First-principles data

- gas-phase H2S activation by PtCl2(CO)2 through oxidative addition to yield PtH(SH)Cl2(CO)2: ωB97X-D3(BJ) S-H distance (broken bond, in the product) 2.63 Å, S-H Mayer bond order (broken bond, in the product) 0.06, Pt-S distance (new bond in the product) 2.31 Å, Pt-S Mayer bond order (new bond in the product) 0.91, Pt-H distance (new bond in the product) 1.53 Å, Pt-H Mayer bond order (new bond in the product) 0.83